Computed values

Formula  Space group  Case  Theory  Remark  Result
wurtzite GaN  P6_3mc  Mn on the Ga site next to Sn on the Ga site, charge 0, spin 5/2, about C1 symmetry, nucleus: Ga with 4 N at 1.91 to 1.96 Å, 3.19 Å from the atom with the most spin  r2SCAN on HSE06 geometries  -  ⁶⁹Ga quadrupole coupling constant -8.76 MHz; local spin population from Voronoi analysis 0.008 electrons
beta-Ga2O3  C2/m  Al on the Ga site next to Li on the Ga site, charge +1, spin 3/2, on the Ga site with 4 O at a mean 1.84 Å and the Ga site with 6 O at a mean 2.00 Å, about C1 symmetry, nucleus: Ga with 4 O at 1.82 to 1.89 Å, 3.64 Å from the atom with the most spin  r2SCAN on HSE06 geometries  the ground state is unsure; the sign means little, as η is near 1  ⁶⁹Ga quadrupole coupling constant 21.0 MHz